Task: estimate the HSE06 result for the (1 0 0) face of tetragonal Ca2AsH (No. 129) (t_film = 6.5 Å).
Answer: surface energy σ 0.7 J/m^2

Q: What does GGA-PBEsol give for the (0001) face of hexagonal VPd3 (No. 194) (t_film = 8.8 Å)?
A: The surface energy σ is 1.8 J/m^2.

Q: What does r2SCAN+D4 give for the (110) surface of AgCu (P4/mmm) (8.2 Å film)?
A: The surface energy σ is 1.5 J/m^2.

Q: What does HSE06 give for the (1 0 0) face of tetragonal SrRh2SiAs (No. 107) (t_film = 8.2 Å) (remark: doubtful: it includes the strain energy of another functional's geometry)?
A: The surface energy σ is 1.1 J/m^2.

Q: What does HSE06 give for the (11-20) surface of MgLuAlO4 (R3m) (5.0 Å film)?
A: The surface energy σ is 1.3 J/m^2.

Task: estimate the HSE12s result for the (11-20) face of rhombohedral BaPdZn2 (No. 160) (t_film = 8.8 Å) (remark: doubtful: it includes the strain energy of another functional's geometry).
Answer: surface energy σ 0.7 J/m^2

Q: What does SevenNet-l3i5+D3(BJ) (machine-learned potential) give for the (0 1 0) face of monoclinic CaBiO2Cl (No. 11) (t_film = 4.1 Å)?
A: The surface energy σ is 0.6 J/m^2.

Q: What does MACE-MPA-0 (machine-learned potential) give for the (1 0 0) face of tetragonal ordered Zr0.5Ti0.5O2 (No. 113) (t_film = 7.1 Å)?
A: The surface energy σ is 0.8 J/m^2.